DFT results

atomic chlorine adsorbed on the aluminum-terminated (110) surface of Al3Ti, chlorine in the energetically favored site, area density 1.4 nm⁻² by rev-vdW-DF2 → vertical position of Cl above the clean surface's outermost atoms 1.96 Å, shortest d(Cl–Al) 2.39 Å, Bader charge on Cl -0.87 e